1. atomic H on the Si-terminated ZrSi2(021) surface, axes c < a < b, 1.6 H atoms/nm², most stable site: rev-vdW-DF2 H height above the topmost atoms of the clean surface 0.53 Å, d_min(H–Si) 1.56 Å, Bader charge of the hydrogen atom -0.61 e
2. the transition state for diffusion of H into the W(100) surface, 1.2 H atoms/nm², between its most stable site on the surface and that up to 2.15 Å deep: rev-vdW-DF2 H height above the topmost atoms of the clean surface -1.13 Å, d_min(H–W) 1.78 Å, Bader charge of the hydrogen atom -0.50 e
3. barrier-top configuration for H diffusion into ferromagnetic Co(0001), the weakest-bound atom of a 10.5 H atoms/nm² adlayer (5 per cell), others kept on the surface, between its most stable site within 2.15 Å below the surface and that 2.15–4.3 Å deep: rev-vdW-DF2 H height above the topmost atoms of the clean surface -1.16 Å, d_min(H–Co) 1.55 Å, r(H···H) to the closest other H in the layer 2.40 Å, Bader charge of the hydrogen atom -0.23 e, slab magnetic moment change -1.6 μB
4. H in place of one Si atom 1.5 Å below the Si-terminated IrSi(011) surface, axes b < a < c, H sits at the side of the vacancy, whose formation is included: rev-vdW-DF2 H height above the topmost atoms of the clean surface 0.05 Å, H displacement from the ideal lattice site 1.99 Å, d_min(H–Ir) 1.78 Å, Bader charge of the hydrogen atom -0.10 e, largest host-lattice atomic displacement u_max 0.41 Å